Q: What does PBEsol give for the band of the bend of CH bonded to two C and Ru (mixed with the C-C stretch of CH bonded to two C and Ru; the highest in wavenumber of 5 such; 2 modes per cell) at the reacting site before the step O-Ru(C5H5)* + H2O → O-Ru(OH)* + CpH (earlier: RuCp2 binds at O-H and loses Cp as CpH) on SiO2(101) (α-cristobalite, 4.9 single silanols/nm²) (1.6 nm² cell) (remark: such values missed their lab check in r2SCAN+rVV10)?
A: The mean harmonic wavenumber weighted by IR intensity is 1378 cm⁻¹.

Q: What does r2SCAN+rVV10 give for the band of the antisymmetric Ti-Cl stretch of Cl bonded to Hf and Ti (mixed with the antisymmetric Hf-O stretch of OH bonded to two Hf; one mode per cell) at the reacting site after the step O-H* + TiCl4 → O-TiCl3* + HCl on hydroxylated m-HfO2(-111) (2.3 terminal OH and 2.3 μ-OH per nm²) (1.3 nm² cell) (remark: such values missed their lab check in r2SCAN+rVV10; the product may have lower forms; less sure, as it couples to atoms that were held)?
A: The ν̃_harm is 402 cm⁻¹ and the harmonic wavenumber after deuteration (H → D) is 402 cm⁻¹.

Q: What does PBEsol give for the band of the Si-H stretch of SiH bonded to two Cl and Si (one mode per cell) at the reacting site after the step SiHCl3(g) → SiHCl2* + Cl* (at the two atoms of one dimer (bare Si and bare Si)) on Si(001)-2×1 with adsorbed Cl on all spectator sites (2.4 nm² cell) (remark: the product may have lower forms)?
A: The ν̃_harm is 2159 cm⁻¹.